Computed values

We ran r2SCAN meta-GGA on Pr3SbO7 (space group Cmcm) and found that its elastic constant (C44) is 64.2 GPa, its elastic constant (C55) is 99.0 GPa and its elastic constant (C66) is 76.1 GPa.
When SnSrBa2S4 (space group Imma, #74) is calculated with r²SCAN+rVV10, the elastic constant (C44) is 18.4 GPa, the elastic constant (C55) is 18.1 GPa and the elastic constant (C66) is 49.4 GPa.